Calculated properties

## 4H-SiC in P63mc, interstitial N, 4H polytype, charge 0, spin 1/2, about Cs symmetry
PBEsol on HSE06 geometries results
net spin on all the C atoms: 0.78 electrons
net spin on all the N atoms: 0.08 electrons
net spin on all the Si atoms: 0.15 electrons

## cubic diamond (carbon), fluorine on a lattice site (F_{C}), charge -2, spin 1/2, about Cs symmetry
HSE06 results
net spin on all the C atoms: 0.93 electrons
net spin on all the F atoms: 0.07 electrons

## low quartz (silica), oxygen-site carbon neighboring silicon-site tin (C_{O}–Sn_{Si}), charge -1, spin 1/2, about C1 symmetry
DD-PBE0 on HSE06 geometries results
net spin on all the C atoms: 0.84 electrons
net spin on all the O atoms: 0.10 electrons
net spin on all the Si atoms: 0.04 electrons
net spin on all the Sn atoms: 0.02 electrons

## o-hafnium oxide in Pca21, oxygen-site carbon (C_{O}), charge -1, spin 1/2, on the O site with 4 Hf at a mean 2.18 Å, about C1 symmetry
r2SCAN on HSE06 geometries results
remark: the electron may be partly the host's own
net spin on all the C atoms: 0.66 electrons
net spin on all the Hf atoms: 0.13 electrons
net spin on all the O atoms: 0.21 electrons

## silicon, carbon on a lattice site neighboring zinc on a lattice site (C_{Si}–Zn_{Si}), charge 0, spin 1, about C3v symmetry
HSE06 results
net spin on all the C atoms: 0.01 electrons
net spin on all the Si atoms: 1.75 electrons
net spin on all the Zn atoms: 0.23 electrons

## β-silicon nitride, nitrogen-site carbon neighboring nitrogen-site carbon (C_{N}–C_{N}), charge -1, spin 1/2, on the N site with 3 Si at a mean 1.73 Å and the N site with 3 Si at a mean 1.73 Å, about C3h symmetry
DD-PBE0 on HSE06 geometries results
remark: this charge is never the stable one
net spin on all the C atoms: 0.82 electrons
net spin on all the N atoms: 0.10 electrons
net spin on all the Si atoms: 0.08 electrons